{"compound": "layered LiRhO2", "method": "r²SCAN", "volume per atom [Å3/atom]": 9.4}